With SOGGA, we obtain for PdPtSi2 (P4mm) (+1% uniaxial strain along [100], other dimensions held) a calculated band gap of 0.00 eV.
With r²SCAN, we obtain for MnWCr4 (Pmma, no. 51) a magnetic moment of 0.55 μB/atom.
Calculations on TaPd (P4/nmm, no. 129) with PBEsol+DMFT yield a largest lasting moment of a d shell in the paramagnet of 0.020 μB, a largest instantaneous moment of a d shell of 0.821 μB and a mass enhancement of the quasiparticles of 1.008.
With mBEEF, we obtain for RhPdIn2 (Pm-3m, no. 221) (remark: doubtful: it includes the strain energy of another functional's geometry) an energy relative to the Fm-3m order of -13.25 meV/atom.
With MGGAC, we obtain for Rb2CuNiCl6 (P-3m1, no. 164) ((0001) biaxial strain, ε_∥ = +2%, ε_⊥ = 0) (remark: doubtful: the average over energy may be far from the value at the Fermi level itself, and can even change the other way) a density of states within about 0.2 eV of the Fermi level of 0.508 states/eV per atom.
With GGA-PBEsol, we obtain for CsNaPdSe2 (Imm2, no. 44) an electron effective mass of 0.60 m_e.
Calculations on Ta3Al (P4/mmm) (on the lattice of V3Al) with GGA-PBEsol yield an elastic Debye temperature of 392.9 K.
With LDA (VWN), we obtain for Y2Pt4PbGa (P-3m1) a density of states within about 0.2 eV of the Fermi level of 0.562 states/eV per atom.